Computed values

monoclinic ordered PtS1.5Se0.5 [C2/m], 2D form, 1 layer thick
functional: HSE06+D3
electron affinity: 4.26 eV

cubic Sc4Si3 [I-43d], Ge-on-Si substitution (Ge_Si), 1 of 12 replaced
functional: r2SCAN
lattice constant a: 8.195 Å
mean distance from the doped site to its 8 nearest neighbours: 2.850 Å
change in volume per atom: 0.221 %

SnHfGe2O7 [C2], Ga substituting for Ge, 25% Ga
functional: LDA
remark: doubtful
net spin moment of the cell: 0.237 μB
largest spin moment on one atom: 0.062 μB

tetragonal CaGa4 [I4/mmm], La-on-Ca substitution (La_Ca), 1 of 9 replaced
functional: PET-OMat-S (machine-learned potential)
substitution energy: -0.69 eV